Calculated properties

Calculations on the PdNi (11-20) surface (space group R-3m, rhombohedral) (9.3 Å slab) with EAM (force field) yield a surface energy of 1.76 J/m2.

With DFT (PBEsol), we obtain for the molybdenum mononitride (11-20) surface (space group P63/mmc, hexagonal) (7.1 Å slab) a surface energy of 2.70 J/m2.

Calculations on the wolframite-type indium vanadate (010) surface (space group P2/c, monoclinic) (11.5 Å slab) with DFT (PBE) yield a surface energy of 0.44 J/m2.

Calculations on the titanium monosilicide (010) surface (space group Cmmm, orthorhombic) (8.3 Å slab) with PW91 (remark: doubtful: it includes the strain energy of another functional's geometry) yield a surface energy of 1.11 J/m2.

Calculations on the WGeSi (110) surface (space group I4mm, tetragonal) (11.5 Å slab) with DFT (PBEsol) yield a surface energy of 2.25 J/m2.

With DFT-LDA, we obtain for the CuPt-ordered Ga2AsSb (11-20) surface (space group R3m, rhombohedral) (8.3 Å slab) (remark: doubtful: it includes the strain energy of another functional's geometry) a surface energy of 0.65 J/m2.

With DFT (PBEsol), we obtain for the CuAu-type MgIn (110) surface (9.1 Å slab) a surface energy of 0.68 J/m2.

With PET-OMat-S (machine-learned potential), we obtain for the wurtzite-derived magnesium germanium nitride (100) surface (5.6 Å slab) a surface energy of 1.47 J/m2.

With PET-OMat-S (machine-learned potential), we obtain for the LaNiSi2 (001) surface (space group Cmcm, orthorhombic) (8.2 Å slab) a surface energy of 1.26 J/m2.

Calculations on the WVN2 (10-10) surface (space group P-3m1, trigonal) (4.9 Å slab) with WC (remark: doubtful: it includes the strain energy of another functional's geometry) yield a surface energy of 2.47 J/m2.

Calculations on the B1 magnesium oxide (110) surface (7.5 Å slab) with DFT-LDA (remark: doubtful: it includes the strain energy of another functional's geometry) yield a surface energy of 2.50 J/m2. Experimentally, MgO (Fm-3m) has a surface energy of 1.2 J/m² (298 K).

Calculations on the NbWO4 (100) surface (space group P-421m, tetragonal) (4.9 Å slab) with DFT (PBEsol) yield a surface energy of 1.54 J/m2.

With RPBE, we obtain for the VIrO4 (100) surface (space group Cmmm, orthorhombic) (12.6 Å slab) (remark: doubtful: it includes the strain energy of another functional's geometry) a surface energy of 0.73 J/m2.

With DFT (PBEsol), we obtain for the FeNiSe2 (11-20) surface (space group P-3m1, trigonal) (5.4 Å slab) (remark: doubtful) a surface energy of 0.70 J/m2.

Calculations on the alpha-diplatinum silicide (100) surface (5.9 Å slab) with SevenNet-l3i5 (machine-learned potential) (remark: doubtful) yield a surface energy of 1.19 J/m2.

Calculations on the (11-20) surface of Al4P2AsSb (space group R3m) (10.0 Å film) with revPBE+D3(BJ) (remark: doubtful: it includes the strain energy of another functional's geometry) yield a surface energy of 0.98 J/m2.